Calculated properties

PmZn6 (I4/mmm) was studied in r²SCAN, where its volume equals 16.5 Å³/atom. GdZr2B6 (P6/mmm) was studied in r²SCAN, where its computed band gap equals 0.00 eV. Experiment gives Mn2F5 (phase not stated) a density of 3.86 g/cm³ (powder, directly measured, not X-ray). Mn2F5 (P4/n) was studied in r2SCAN+U, where its density equals 3.63 g/cm³ and its energy above competing phases equals 85 meV/atom. Cu2ZnB2S5 (P1) was studied in r²SCAN, where its volume equals 15.1 Å³/atom. Within r2SCAN+rVV10, Ca4SbI5 (C2/m) is found to have a computed band gap of 1.76 eV. Li4Ti3O7 (R3) (spin polarisation off) was studied in r2SCAN+U, where its formation energy equals -2.82 eV/atom. Mg3Mn4O8 (R-3m) (double counting: following, kelvin: 600) was studied in PBEsol+DMFT at 600 K, paramagnetic, where its paramagnet's gap by DMFT equals 3.0 eV, its paramagnet's largest lasting local moment along one axis by DMFT equals 4.8 μB and its largest instantaneous local moment along one axis by DMFT equals 4.84 μB. Na4Al3Si3O12(O2) (C2) was studied in r²SCAN (remark: the magnetic order is undecided), where its net magnetic moment equals 0.04 μB/atom. Ac2Ti3O9 (P4/mmm) was studied in r²SCAN, where its volume equals 13.1 Å³/atom. SrCrSb (Pnma) was studied in r²SCAN, where its volume equals 27.1 Å³/atom. Within r²SCAN, NiBe8B (R3m) is found to have a formation energy of -0.04 eV/atom. Within HSE06, Li2ZnO2 (Pbcn) is found to have a computed band gap of 4.36 eV.